N-doped Mo(100) (one substitutional dopant, site 1.4 Å below the surface), N does not stay on-site when relaxed / RPBE on rescaled rev-vdW-DF2 geometries (remark: the same calculation in rev-vdW-DF2 missed its lab check on pure metals; metastable, as a structure with a displaced host atom lies lower) / substitution energy of N for Mo (N referenced to gas-phase NH3 minus 3/2 H2, Mo to solid Mo) 0.78 eV / seg. energy (ref. like site at depth 4.6 Å, negative favors this site) -1.97 eV
Al_Si defect 0.3 Å beneath the Ni/Si-terminated (111) surface of NiSi, c > a > b cell setting / rev-vdW-DF2 (remark: this method missed its lab check on pure metals) / substitution energy of Al for Si relative to bulk Al and bulk Si -0.18 eV / seg. energy (ref. like site at depth 4.9 Å, negative favors this site) -0.08 eV
Al-terminated Al3Ta(110) surface with one Al atom at 4.0 Å depth replaced by Ta / rev-vdW-DF2 (remark: this method missed its lab check on pure metals) / substitution energy of Ta for Al relative to bulk Ta and bulk Al 0.92 eV
Pt in place of one Si atom 0.4 Å below the Si-terminated NbSi2(10-12) surface / RPBE on rescaled rev-vdW-DF2 geometries (remark: the same calculation in rev-vdW-DF2 missed its lab check on pure metals) / substitution energy of Pt for Si relative to bulk Pt and bulk Si 0.29 eV / seg. energy (ref. like site at depth 4.1 Å, negative favors this site) -0.77 eV
B in place of one Cu atom in the top plane of the Cu(111) surface / r2SCAN+rVV10 on rescaled rev-vdW-DF2 geometries (remark: the same calculation in rev-vdW-DF2 missed its lab check on pure metals) / substitution energy of B for Cu (B referenced to gas-phase BH3 minus 3/2 H2, Cu to solid Cu) 0.42 eV / seg. energy (ref. like site at depth 4.1 Å, negative favors this site) -0.34 eV
P in place of one Si atom 0.3 Å below the Si-terminated C49-TiSi2(021) surface, axes a < c < b / rev-vdW-DF2 (remark: this method missed its lab check on pure metals; the real surface would probably be partly covered by its own adatoms) / substitution energy of P for Si (P referenced to gas-phase PH3 minus 3/2 H2, Si to solid Si) -1.20 eV / seg. energy (ref. like site at depth 5.1 Å, negative favors this site) -0.76 eV
Cu-doped Pd(111) (one substitutional dopant, site 4.5 Å below the surface) / BEEF-vdW on rescaled rev-vdW-DF2 geometries (remark: the same calculation in rev-vdW-DF2 missed its lab check on pure metals) / substitution energy of Cu for Pd relative to bulk Cu and bulk Pd -0.27 eV
In in place of one Pt atom 1.0 Å below the Si-terminated PtSi(011) surface, axes b < a < c, In relaxes off the site / RPBE on rescaled rev-vdW-DF2 geometries (remark: the same calculation in rev-vdW-DF2 missed its lab check on pure metals) / substitution energy of In for Pt (In referenced to gas-phase InH3 minus 3/2 H2, Pt to solid Pt) -0.40 eV
Br_Si defect in the topmost plane of the Si-terminated (110) surface of Mo3Si, Br does not stay on-site when relaxed / BEEF-vdW on rescaled rev-vdW-DF2 geometries (remark: the same calculation in rev-vdW-DF2 missed its lab check on pure metals) / E_f(Br_Si) vs. HBr(g) − 0.5 H2(g) and solid Si 0.32 eV / seg. energy (ref. like site at depth 3.2 Å, negative favors this site) -5.16 eV
Co in place of one Ir atom 1.8 Å below the Ir(100) surface / rev-vdW-DF2 (remark: this method missed its lab check on pure metals; the real surface reconstructs, unlike this one; its moment differs between functionals, so its structure may too) / energy change on replacing one Ir with Co (solid Ir and ferromagnetic solid Co reservoirs) 0.11 eV / seg. energy (ref. like site at depth 3.8 Å, negative favors this site) -0.09 eV
single Si-for-Ta substitution 3.7 Å deep in the N-terminated ε-TaN(10-11) slab / BEEF-vdW on rescaled rev-vdW-DF2 geometries (remark: the same calculation in rev-vdW-DF2 missed its lab check on pure metals; metastable, as a structure with a displaced host atom lies lower) / substitution energy of Si for Ta relative to bulk Si and bulk Ta 4.43 eV
stepped Ru(10-15) with one Ru atom at a depth of 0.8 Å replaced by Ni / rev-vdW-DF2 (remark: this method missed its lab check on pure metals) / energy change on replacing one Ru with Ni (solid Ru and ferromagnetic solid Ni reservoirs) 0.01 eV / seg. energy (ref. like site at depth 3.9 Å, negative favors this site) -0.35 eV